Simulation summary

Crystal & Space group & System & Theory & Result \\
\hline
ZrTiMo & I4mm & (001) surface, slab: large & BEEF-vdW, on RPBE's structures & ΔE$_{ads}$ of H* (DFT, BEEF-vdW) -0.71 eV \\
CoBaO$_{2}$(010) slab & No. 63 & - & r²SCAN & γ$_{surf}$ 0.64 J m⁻² \\